{"formula": "Sc3Ru2Au", "sg": "P4/mmm", "xc": "r2SCAN", "G [GPa]": 61.7, "Young's modulus [GPa]": 161, "Poisson's coefficient ν": 0.31, "density ρ [g/cm3]": 8.58, "bulk modulus [GPa]": 139, "elastic anisotropy (universal index)": 0.17}